DFT results

[HSE06] 2H-molybdenum(IV) selenide, argon at an interstitial site (remark: a lower state may be missing; this method missed its lab check): only stable charge = 0.00 e